Calculated properties

formula & space group & theory & computed least direct gap [eV] \\
\hline
Al2CO & Pna21 & HSE06 & 4.42 \\